DFT results

compound  symmetry  system  theory  remark  result
(010)-oriented HfO2 surface  Pca2_1, orthorhombic  polar orthorhombic structure, axes b < c < a, 20.1 Å slab, relaxed in the 1×1 cell, cut between atomic planes 0.71 Å apart, with O outermost on both sides, for the Hf atom 0.99 Å below the outermost atom  r2SCAN  -  outward displacement from the ideal bulk position -0.08 Å; displacement parallel to the surface from the ideal bulk site 0.21 Å; q_Bader 2.57 e; d_min(Hf-O) 1.976 Å
α-cristobalite SiO2(101) with 4.9 single silanols per nm²  -  C atom (in C6H15O6Si; bonded to 3 H and C; one of 3 alike) of the adsorbed product of the step O-Si(OEt)3* + O3 → O-Si(OEt)2(OCHMe-OOOH)* (earlier: Si(OEt)4 binds at O-H and loses OEt as EtOH), coverage 0.61 per nm²  r²SCAN ΔSCF on r²SCAN+rVV10 geometries  not checked against measurements; the product may have lower forms  ΔE_B(C 1s) versus C bonded to 3 H and C in Si(OEt)4 vapour 0.31 eV; initial-state part of the C 1s shift (relative to C bonded to 3 H and C in gaseous Si(OEt)4) 0.83 eV; final-state (screening) part of the C 1s shift (relative to C bonded to 3 H and C in gaseous Si(OEt)4) -0.52 eV